Task: estimate the DFT (r2SCAN) result for Y2IrNi (space group P21/m).
Answer: density of states within about 0.2 eV of the Fermi level 0.550 states/eV per atom

Task: estimate the DFT (r2SCAN) result for the (010) surface of TiW2NbO8 (space group Imm2) (6.9 Å film).
Answer: density of states within about 0.2 eV of the Fermi level 0.466 states/eV per atom

Task: estimate the GAM result for orthorhombic InAu₃Sn (space group Pmmn).
Answer: density of states within about 0.2 eV of the Fermi level 0.404 states/eV per atom

Q: What does DFT (PBEsol) give for the (110) orthorhombic PdPt₃Ge₂ surface (space group Pmc2₁) (9.9-Å-thick slab)?
A: The density of states within about 0.2 eV of the Fermi level is 0.368 states/eV per atom.